DFT results

Crystal & Space group & Functional & Strain at the best simple match to Si(001) [%] \\
\hline
Y3TaO7 & C2221 & r2SCAN & 3.6 \\